Cu2AlInBr8 (C2, no. 5), periodic 2/2 multilayer by HSE06 hybrid DFT → mean distance from In to its 4 nearest neighbours 2.530 Å, mean distance from Al to its 4 nearest neighbours 2.319 Å
K2InGaS4 (C2), 1 + 1 superlattice by r2SCAN meta-GGA → mean distance from In to its 4 nearest neighbours 2.465 Å, mean distance from Ga to its 4 nearest neighbours 2.301 Å